At the transition-state theory on HSE06-D3(BJ)//r2SCAN+rVV10 level, (cyclopentadienyl)tris(dimethylamido)hafnium adsorbed on a full inhibitor layer of methanesulfonic acid (bound by MeSO3H + OH* → CH3SO3* + H2O; 3.4 per nm²) on amorphous SiO2 with 4.1×10¹⁴ OH/cm² (10 Pa gas pressure, 1.45 nm² cell) (remark: not checked against measurements; one patch of a glass that a learned potential made; the slab has a lower form; with estimated vibrations) shows a base-10 logarithm of the equilibrium fractional coverage of the intact adsorbate at 250 °C, without reactions of -8.0.

At the transition-state theory on rev-vdW-DF2//r2SCAN+rVV10 level, H2 adsorbed on β-Si3N4(0001) with 6.0 OH and 6.0 NH per nm², carrying the product of O-H* + Ru(EtCp)2 → O-Ru(EtCp)* + EtCpH (10 Pa gas pressure, 1.50 nm² cell) (remark: not checked against measurements; includes a rearrangement of the surface; the slab has a lower form) shows a base-10 logarithm of the equilibrium fractional coverage of the intact adsorbate at 250 °C, without reactions of -6.9.

At the transition-state theory on r2SCAN+rVV10 level, tricarbonyl(trimethylenemethane)ruthenium adsorbed on a full inhibitor layer of CF3COOH (bound by CF3COOH → C2O2F3* + ½ H2; 6.3 per nm²) on bare Ru(0001) slab (10 Pa gas pressure, 1.57 nm² cell) (remark: not checked against measurements; with estimated vibrations) shows a base-10 logarithm of the equilibrium fractional coverage of the intact adsorbate at 250 °C, without reactions of -11.0.